Computed values

formula; space group; case; theory; remark; result
the reaction MoOBr3* → MoBr3* + O* on Mo(321); -; -; rev-vdW-DF2; this method puts whole depositions too far uphill; energy change of the surface reaction, each species adsorbed on its own 0.55 eV
Pt; Fm-3m; substitutional Ge on the Pt site at the (111) intrinsic stacking fault; RPBE on r2SCAN geometries; "not checked against measurements; a lower structure may be missing; may be too low, as whole planes slid"; segregation energy at the site closest to the fault plane (negative = bound) -0.565 eV
the gas-phase reaction SiHMe3 + NH3 → SiMe3(NH2) + H2; -; -; transition-state theory on r2SCAN-D4//PBE0-D3(BJ); "not checked against measurements; the barrier from the reactants' complex may be much higher"; "base-10 logarithm of the per-molecule reaction rate in s⁻¹ at 200 °C and p(co-reactant) = 100 Pa -15.4; base-10 logarithm of the per-molecule reaction rate in s⁻¹ at 300 °C and p(co-reactant) = 100 Pa -12.2; base-10 logarithm of the per-molecule reaction rate in s⁻¹ at 400 °C and p(co-reactant) = 100 Pa -9.9"
interstitial O at the Σ5 (210)[001] symmetric tilt grain boundary in fcc Cu; -; uniaxial tensile strain along the GB normal at 0 K with fixed transverse dimensions, one oxygen atom per 0.14 nm² of GB, bicrystal of 30 sites, 3.6 Å wide at its narrowest, 12 Å between GBs; DFT (r2SCAN); not checked against measurements; last normal stress before it first gives way 0.8 GPa
isolated neutral Sc–Cs atom pair; -; head-on approach along the lowest potential curve found, at the stated c.m. energy; scalar-relativistic PBE0; not checked against measurements; "minimum internuclear distance at a collision energy of 1000 eV 0.613 Å; minimum internuclear distance at a collision energy of 3000 eV 0.4263 Å"
amorphous indium-gallium oxide (1:5 In:Ga); -; "O atom (bonded to 1 In and 2 Ga; 2.54 Å from the defect) at an O vacancy holding one H (charge +1; as H on metal; the missing O was bonded to 1 In and 3 Ga; nearest metals Ga at 2.0 Å, In at 2.3 Å, Ga at 2.4 Å, Ga at 2.9 Å and In at 3.6 Å)"; HSE06 on r2SCAN geometries; "such values missed their lab check; a learned potential made the glass"; ¹⁷O quadrupolar coupling constant C_Q 4.75 MHz
initially bare W(110), then modified (added H: 4.7 per nm²); -; recoil ejection of H from the surface, kick along the outward normal to the H atom, which has 3 H-W bonds to the surface and is outermost, 0.85 nm² cell at 0 K; r2SCAN molecular dynamics; this method missed its lab check on differences between elements' cohesive energies; "recoil ejection threshold 3.24 eV; recoil threshold in units of the frozen-atom removal energy 1.02"
InGaZnO4 in the amorphous phase; -; "In atom (bonded to 5 O; to 6 O without the defect; 2.34 Å from the defect) at an O vacancy (charge +2; the missing O was bonded to 2 In and 2 Zn; nearest metals Zn at 2.1 Å, In at 2.3 Å, In at 2.4 Å, Zn at 2.6 Å and Ga at 3.2 Å)"; HSE06 on r2SCAN geometries; "such values missed their lab check, which had only other elements; a learned potential made the glass"; QCC C_Q for In-115 -121 MHz
CoSi2; -; densely packed, square-faceted A step on the (111) facet, CaF2-type, no reconstruction, vicinal (112) with 8.7 Å wide terraces ending in a complete Si-Co-Si trilayer, step one trilayer high, 2nd-lowest-energy edge (PBEsol, mid-range μ), stoichiometric, minimum edge CN = 5 on Si; LDA on rescaled PBEsol geometries; such dipoles came out smaller than the few measured ones; step-induced dipole moment μ per edge repeat (μ > 0 lowers the work function) 0.186 D
bare Cu2O(111) surface; -; ordered monolayer of the thiol C12H10S (R-SH → RS* + H*, R = biphenyl-4-yl, H* on a surface anion); r2SCAN+rVV10 on rev-vdW-DF2 geometries; "this kind of calculation missed its lab check; a non-stoichiometric surface may be more stable; at one density or more, the molecules pull a cation off the surface, and may etch it; at one density or more, includes a rearrangement of the surface"; surface density that minimises the energy per molecule, of the two values 3.23 and 4.84 3.23 molecules/nm²
zinc and vanadium co-doped AlN, rocksalt phase, at 33.3% and 16.7% of the cation sites, respectively; -; σ = 0, single SQS configuration, Al24Zn16V8N48; DFT (r2SCAN); the same calculation in r2SCAN+rVV10 missed its lab check; relative energy (wurtzite phase = 0) 368.8 meV per formula unit
cyclopentadiene adsorbed on Ni/Si-terminated NiSi(111); -; -; detailed balance with unit sticking on optB88-vdW//rev-vdW-DF2; the same calculation in rev-vdW-DF2 missed its lab check on binding energies; "log10(k_des/s⁻¹) at 200 °C -0.5; log10(k_des/s⁻¹) at 300 °C 2.9; log10(k_des/s⁻¹) at 400 °C 5.2"
gas-phase reaction Ta(OH) → Ta + OH; -; -; CCSD(T)//PBE0-D3(BJ); "not checked against measurements; spin-orbit coupling is treated only roughly; a large T1 diagnostic; the program warned about an electronic state"; enthalpy of bond dissociation at 298 K 450.0 kJ mol⁻¹
decomposition of surface-bound RuO3 to surface-bound RuO2 and O on Ru(0001) with 5.9 coadsorbed N atoms per nm²; -; simulation cell of 1.02 nm² in the surface plane; harmonic transition-state theory on RPBE//rev-vdW-DF2; -; "log10 of the forward rate coefficient in s⁻¹ at 200 °C 10.6; log10 of the forward rate coefficient in s⁻¹ at 300 °C 11.0; log10 of the forward rate coefficient in s⁻¹ at 400 °C 11.3; lg(k_rev/s⁻¹) at 300 °C, site-normalised, unit coverages 7.3"
gas-phase reaction RuHF5 → RuF4 + HF; -; -; r2SCAN-D4//PBE0-D3(BJ); "not checked against measurements; a species has a lower, rearranged form"; reaction enthalpy change, ΔH_rxn (298 K) -161.6 kJ mol⁻¹
3C-SiC; -; Hf dopant on a C site, charge state +2, Hf relaxed off-center, resembling an interstitial–vacancy pair, free-carrier scattering neglected; PBEsol (partly with r2SCAN force constants) + T-matrix and Boltzmann transport; "the same calculation in r2SCAN missed its lab check on dopants that give free carriers; the defect's scattering is probably a little low; may not be converged in the phonon mesh; rough, as it's largely extrapolated to long waves; from a small supercell, whose images affect the defect strongly"; lattice thermal conductivity at 300 K for a defect concentration of 1 × 10²¹ cm⁻³ 30.9 W/(m·K)